{"formula": "adatom–rest-atom Si(111)(2×2) dosed from the pristine state to 7.8 adsorbed HF per nm²", "case": "reaction HF(g) → HF(surface, split or whole), surface unit cell of 1.53 nm²", "xc": "r²SCAN+rVV10", "remark": "this method missed its lab check on metals; a rebuilt layer, which a real surface needn't reach", "average ΔE of reaction over the coverage range from zero to the present coverage [eV]": -2.30, "incremental reaction energy, averaged from 5.9 per nm² up to this coverage [eV]": -0.80}
{"formula": "initially bare Ir(100), after adsorbing 0.9 O per nm²", "case": "reaction O(g) → O(surface), 1.18 nm² cell", "xc": "r²SCAN+rVV10", "remark": "this method missed its lab check", "average ΔE of reaction over the coverage range from zero to the present coverage [eV]": -4.96}
{"formula": "Br-covered Mo(211) at a coverage of 12.4 Br atoms/nm², starting from the clean surface", "case": "reaction Br(g) → Br(surface), surface unit cell of 0.97 nm²", "xc": "rev-vdW-DF2//r²SCAN+rVV10", "remark": "r2SCAN+rVV10 missed its lab check; a rebuilt layer, which a real surface needn't reach; r2SCAN+rVV10's magnetism here may be an artefact", "average ΔE of reaction over the coverage range from zero to the present coverage [eV]": -3.13}
{"formula": "F-modified AlN(0001) surface (3 F per 4 top Al) after exchanging 4.0 N per nm² for 3 F each", "case": "reaction N(surface) + 3/2 F2(g) → 3 F(surface) + 1/2 N2(g), surface unit cell of 1.00 nm²", "xc": "r²SCAN+rVV10", "remark": "not checked against measurements; a rebuilt layer, which a real surface needn't reach; the polar slab has an unscreened field", "average ΔE of reaction over the coverage range from zero to the present coverage [eV]": -12.15}